| Formula | Symmetry | System | Functional | Remark | Result |
|---|---|---|---|---|---|
| amorphous Si3N4 surface with 4.3 NH2 nm⁻² and 4.3 NH nm⁻² | - | tris(tert-butoxy)(hydroxy)silane adsorbed, surface cell area 1.16 nm² | r2SCAN+rVV10 | crowded by its periodic images; one patch of a glass that a learned potential made; the slab has a lower form | supercell dipole moment change due to adsorption, positive when the positive end points to the vacuum -0.01 e Å; ΔE_ZPE of adsorption 0.04 eV; harmonic ΔS of adsorption at 250 °C and 1 bar -224 J/(mol K) |
| an extra Bi atom in amorphous Al2O3 | - | charge +2, Fermi level at mid-gap, mean over cells' lowest sites | r2SCAN+rVV10 on r2SCAN geometries | not checked against measurements; a learned potential made the glass | solution energy relative to bulk Bi 2.97 eV; insertion energy relative to an isolated Bi atom 0.43 eV |
| solid W(C7H7O2)(allyl)(CO)2 (C7H7O2 has SMILES COC([O-])=C1C=CC=C1) | - | hypothetical molecular crystal isostructural with its molybdenum counterpart, space group C2/c, 4 formula units per primitive cell | r2SCAN-D4//rev-vdW-DF2 | the same calculation in rev-vdW-DF2 missed its lab check on differences between like compounds | static sublimation energy without vibrational contributions 116.4 kJ mol⁻¹; ΔH_sub(298 K) estimated as ΔE_static − 2RT 111.4 kJ mol⁻¹; D4 dispersion contribution to the static sublimation energy 60.2 kJ mol⁻¹ |
| a-InGaZnO (In:Ga:Zn = 10:1:1) | - | O atom (bonded to 4 In; 2.52 Å from the defect) at interstitial H (charge +1; as a hydroxyl; nearest metals In at 2.5 Å, In at 2.7 Å, Zn at 2.7 Å, In at 2.9 Å and In at 3.1 Å) | DFT (r2SCAN) | such values missed their lab check; a learned potential made the glass | ¹⁷O quadrupole coupling constant (C_Q) 1.58 MHz; asymmetry parameter of the nuclear quadrupole interaction 0.57 |
| gas-phase reaction Pb(OEt)4 → PbH(OEt)3 + MeCHO | - | - | PBE0-D3(BJ) | not checked against measurements | one-step enthalpy of the transition state relative to the reactants at 298 K 166.6 kJ mol⁻¹; one-step activation entropy at 298 K and 1 bar -13 J/(mol K) |
| 4H-SiC | P63mc | Si-site W, 4H polytype, charge 0, spin 1, on the quasi-cubic site of Si, about C3v symmetry, nucleus: C with 4 Si at 1.88 to 1.89 Å, 4.34 Å from the atom with the most spin, mean of 6 alike | hybrid DFT (HSE06) | - | carbon-13 contact hyperfine coupling 2.12 MHz; anisotropic ¹³C HFC A_aniso (A∥ = A_iso + 2A_aniso) 0.33 MHz; local spin population from Voronoi analysis 0.004 electrons; net s-electron spin within the atom's projector augmented-wave sphere 0.001 electrons; net p-electron spin within the atom's projector augmented-wave sphere 0.002 electrons |
| a-HfO2 with a surface OH coverage of 6.7 per nm² | - | reaction Hf(NMe2)4 → HfC8H24N4(H)* (in which the surface's O-H bond parts, with what it took from the surface in brackets; Hf(NMe2)4 = tetrakis(dimethylamido)hafnium) at a full inhibitor layer of 1,2,4-triazole (bound by triazole + OH* → C2H2N3* + H2O; 4.2 per nm²), less one molecule per cell,, 1.19 nm² slab cell, gas phase at 10 Pa | transition-state theory on r2SCAN+rVV10 | not checked against measurements; one patch of a glass that a learned potential made; other bonds change too; the product can fall back, so it assumes a further step that takes 1 s; with estimated vibrations | lg(r_net / s⁻¹) per site, competing pathways excluded, T = 150 °C 1.0; lg(r_net / s⁻¹) per site, competing pathways excluded, T = 250 °C -3.2; lg(r_net / s⁻¹) per site, competing pathways excluded, T = 350 °C -6.0 |
| ZrO2 glass | - | reaction Zr-O + H2 → Zr-H + H-O of one molecule with one Zr-O bond, single representative site, originally r(Zr–O) = 2.12 Å, 7 O on the target Zr, 3 Zr on the leaving O, angles to the bond 107°/108°, molecule alongside prior to reaction | r2SCAN+rVV10 | a learned potential made the glass | net charge on the attacked Zr by Bader partitioning 2.66 e; q_Bader(leaving O) -1.31 e; AIM charge on the attacking hydrogen atom from the reactant molecule 0.00 e; Bader effective charge of the H atom that undergoes transfer -0.01 e |
| isolated S⁰–Sr⁰ atom pair | - | state: lowest found, energy reference: free atoms | scalar-relativistic PBE0 | not checked against measurements | potential energy of interaction with the atoms 1.1 Å apart 81.04 eV; potential energy of interaction with the atoms 1.2 Å apart 53.37 eV; potential energy of interaction with the atoms 1.3 Å apart 35.29 eV; potential energy of interaction with the atoms 1.4 Å apart 23.78 eV; potential energy of interaction with the atoms 1.5 Å apart 15.64 eV; potential energy of interaction with the atoms 1.6 Å apart 10.04 eV |
| extra Zn atom in amorphous sp²-bonded BN | - | net charge 0, mean of the cells | DFT (r2SCAN) | the glass is a bond-switching model | Bader charge of zinc (Zn) at the beginning of the diffusion hop 0.81 e; net magnetic moment (spin) before the hop 0 Bohr magnetons; d_min(Zn–X), X = any atom, migration initial state 1.94 Å; distortion energy of the amorphous matrix in the initial state of migration 1.22 eV |
| (Al, Nb) co-doped SrTiO3 perovskite (1 Al and 1 Nb on Ti sites per 8 f.u.) | - | min-energy config. found, stress = 0, SG Pm, axes a_pc ≤ b_pc ≤ c_pc | r2SCAN+rVV10 | not checked against measurements; omits the quantum motion that keeps real SrTiO3 non-polar; includes local shifts around the defects | average polar displacement of Ti along a 0.029 Å; site-averaged Ti polar displacement δ_b 0.027 Å; mean Ti polar displacement ⟨u_c⟩ 0.000 Å |
| amorphous MoO3 with 4.1 OH/nm² (model of the native oxide on Mo) | - | HfCl4 adsorbed on a full inhibitor layer of butylphosphonic acid (bound by BuPO3H2 + OH* → PC4H10O3* + H2O; 3.4 per nm²), surface cell area 1.46 nm² | ωB97M-V//r2SCAN+rVV10 | not checked against measurements; a structure isn't fully relaxed; includes a rearrangement of the surface; one patch of a glass that a learned potential made | adsorption energy for molecular (undissociated) adsorption, negative if favourable -1.69 eV |
| In2O3 in the amorphous phase | - | O atom (of a hydroxyl; neighbours In at 2.10 Å (which has 4 O), In at 2.13 Å (5 O); H at 0.983 Å; 0.98 Å from the defect) at interstitial H (charge +1; as a hydroxyl; nearest metals In at 2.7 Å, In at 2.8 Å, In at 3.1 Å, In at 3.2 Å and In at 3.2 Å), broadened by 1 eV, energy scale aligned to the experimental peak of ZnO | r2SCAN with half a core hole | such values missed their lab check; a learned potential made the glass; includes a lasting rearrangement of the glass | E_onset (O K-edge, σ = 0.25 Mb) 532.90 eV; O K-edge XAS intensity-weighted average energy (IWAE, 528–548 eV) 539.81 eV; 1st peak energy in O K-XANES (of 2 peaks) 534.2 eV; O K-edge photoabsorption peak location (no. 2 of 2) 539.0 eV |
| YAl3N4 | Cm | Al-site Sn, alloy with ordered site occupancy, 2a crystallographic site with 4 adjacent nitrogen atoms, 1.96 Å away on average | DFT (r2SCAN) | this charge state isn't settled | tin Bader net charge at a total defect charge of +1 1.92 e; tin Bader net charge at a total defect charge of -1 0.99 e |
| iPrOH adsorbed on Ru(0001), with a quarter layer of O in hcp hollows (2×2) | - | 0.99 intact molecules per nm² | r2SCAN+rVV10 | - | minimum O-Ru distance between adsorbate O and surface Ru 2.19 Å; shortest H···acceptor distance in an O-H···O hydrogen bond from the adsorbate 2.26 Å; largest C-O bond length change upon adsorption 0.033 Å |
| reaction 2 WOF4(g) + 3 SiCl4(g) + 6 H2(g) → W(s) + WO2F2(g) + 3 SiF2(g) + 12 HCl(g) | - | - | ωB97M-V with measured sublimation enthalpies | this method missed its lab check | enthalpy change of the reaction at 298 K 8.59 eV |
| Pd2Al3 | P-3m1 | cleavage on the (0001) plane, D513 structure, cut between atomic planes 1.50 Å apart, with Al outermost on both sides | DFT (r2SCAN) | - | decohesion stress at 1.4 Å opening without atomic relaxation 13.0 GPa; decohesion stress at 1.9 Å opening without atomic relaxation 6.82 GPa; decohesion stress at 2.6 Å opening without atomic relaxation 2.51 GPa; decohesion stress at 3.6 Å opening without atomic relaxation 0.41 GPa |
| the reaction Rh(CH2CHCH2)(CO)2(g) + Al(CH3)3(g) + 4/3 H2(g) → RhAl(s) + 11/9 CH3CHCH2(g) + 2 CO(g) + 7/3 CH4(g) | - | - | ωB97M(2) with measured sublimation enthalpies and rev-vdW-DF2's formation energy of the solid | the same calculation in ωB97M-V missed its lab check | enthalpy change of the reaction at 298 K -3.10 eV |
| alpha-Al2O3 | - | O-site Se, spin magnetic moments of 0 and 1 μB in charge states +2 and +1, respectively | HISS | one charge is never the lowest (negative U); a lower electronic state was found; such values missed their lab check | relaxation energy in charge state +2, from the equilibrium geometry of charge state +1 2.58 eV; relaxation energy in charge state +1, from the equilibrium geometry of charge state +2 2.92 eV |
| a-InGaZnO (In:Ga:Zn = 3:1:2) | - | O atom (bonded to 3 In and 1 Zn; 3.76 Å from the defect) at an O vacancy holding one H (charge +1; as H on metal; the missing O was bonded to 2 In and 1 Ga; nearest metals Ga at 1.8 Å, In at 2.2 Å, In at 2.4 Å, Ga at 3.4 Å and Zn at 3.5 Å) | LAK on r2SCAN geometries | such values missed their lab check; a learned potential made the glass; the sign means little, as η is near 1 | ¹⁷O quadrupole coupling constant (C_Q) -1.62 MHz |
| the reaction Ta(NH)F2* → Ta(HF)NF* on N-terminated ε-TaN(10-11) | - | - | optB88-vdW//rev-vdW-DF2 | the same calculation in rev-vdW-DF2 missed its lab check | energy barrier for the surface reaction from the adsorbed initial state 2.22 eV |
| isolated Na⁰–Mn⁰ atom pair | - | lowest state identified, negative values mean the manganese end is negative | scalar-relativistic r2SCAN | - | net electric dipole at a pair distance of 0.15 Å -0.08 D; net electric dipole at a pair distance of 0.2 Å 0.57 D; net electric dipole at a pair distance of 0.25 Å 0.88 D; net electric dipole at a pair distance of 0.3 Å 0.81 D; net electric dipole at a pair distance of 0.35 Å 3.07 D; net electric dipole at a pair distance of 0.4 Å 2.89 D |
| C | Fd-3m | In on a lattice site, defects of charge -1 at 1 × 10²⁰ cm⁻³, no scattering by free electrons or holes | PBEsol (partly with r2SCAN force constants) + T-matrix and Boltzmann transport | the same calculation in r2SCAN missed its lab check on dopants that give free carriers; from a small supercell, whose images affect the defect strongly | average phonon-defect relaxation rate 1/τ at 4 THz, force-constant change only 0.26 ns⁻¹; average phonon-defect relaxation rate 1/τ at 6 THz, force-constant change only 1.4 ns⁻¹; average phonon-defect relaxation rate 1/τ at 8 THz, force-constant change only 5.1 ns⁻¹; average phonon-defect relaxation rate 1/τ at 12 THz, force-constant change only 57 ns⁻¹; average phonon-defect relaxation rate 1/τ at 16 THz, force-constant change only 180 ns⁻¹; average phonon-defect relaxation rate 1/τ at 24 THz, force-constant change only 96 ns⁻¹ |
| amorphous SiN:H network in which H makes up 20% of the atoms (Si44N62H26 cell) | - | reaction Si-H + H2 → Si-H + H2 of one molecule with one Si-H bond, lowest among the bonds of this kind examined | r2SCAN on r2SCAN+rVV10 geometries | barely checked against measurements; the glass is a bond-switching model; probably about 0.2 eV too low, to judge by coupled cluster on molecules | TS energy (relative to the isolated molecule and bare glass) 1.79 eV |
| gas-phase reaction GeMe3(OSiH3) → GeMe2(OSiH3) + Me | - | - | PBE0-D3(BJ) | - | bond dissociation enthalpy, ΔH_298 329.4 kJ mol⁻¹; entropy of reaction, ΔS_rxn (T = 298 K, P = 1 bar) 163 J/(mol K) |
| bare Cu(111) | - | (cyclopentadienyl)tris(dimethylamido)hafnium adsorbed on a full inhibitor layer of pyrrole (bound by pyrrole → C4H4N* + ½ H2; 4.0 per nm²), 1.48 nm² cell | optB88-vdW//r2SCAN+rVV10 | not checked against measurements | adsorption energy for molecular (undissociated) adsorption, negative if favourable -1.13 eV |
| w-GaN:Sc with Sc at 8.33% of cation sites | - | (0001) growth plane, -3% biaxial strain, disorder represented by a single quasi-random Ga44Sc4N48 supercell | r2SCAN+rVV10 | - | V/N_cation 22.12 Å3; c-to-a ratio 1.699; average internal parameter u 0.3694; mean biaxial stress (tension positive) -13.6 GPa |
| polar orthorhombic (Pca21) ZrO2 with Ge on 6.25% of the cation sites, with the dopants filling adjacent cation planes in turn, normal to the polar phase's c axis | - | stress-free, Zr30Ge2O64 cell, uniform polarization reversal through the tetragonal structure | DFT-LDA | not checked against measurements | activation barrier for ferroelectric switching 7.0 meV per formula unit; total energy change on polarization reversal with the dopant configuration frozen 0.0 meV per formula unit; P_s along c (ΔP/2) 47.2 μC/cm² |
| tetragonal (P42/nmc) Hf0.5Zr0.5O2 with La on 12.5% of the cation sites and compensating vacancies on 3.12% of the O sites | - | clamped to the polar phase's (111) plane at +2% biaxial strain, in its own lowest orientation, one quasi-random Hf14Zr14La4O62 cell | r2SCAN+rVV10 | the tetragonal cell is distorted, and is tetragonal only on average | ⟨Z*⟩ of La 4.20 e; ⟨Z*⟩ of Hf 5.23 e; ⟨Z*⟩ of Zr 5.30 e; ⟨Z*⟩ of O -2.65 e |
| CH3CH2CH2CH3* → CH3CH2CH2CH2* + H* on the Si-terminated tetragonal WSi2(112) surface | - | - | optB88-vdW//rev-vdW-DF2 | not checked against measurements | energy of reaction with all species adsorbed separately -0.86 eV |
| gaseous AlH(OH)2 | - | name: hydridodihydroxoaluminium | B2GP-PLYP-D3(BJ)//ωB97X-D3(BJ) | not checked against measurements; the ion is at best metastable | EA_ad -0.10 eV; first VDE of the corresponding monoanion 0.78 eV |
| the gas-phase dissociative ionization e⁻ + AlMeCl2 → AlMeCl⁺ + Cl + 2 e⁻ | - | - | r2SCAN-D4//ωB97X-D3(BJ) | not checked against measurements | E_th (thermochemical, 0 K) 12.09 eV |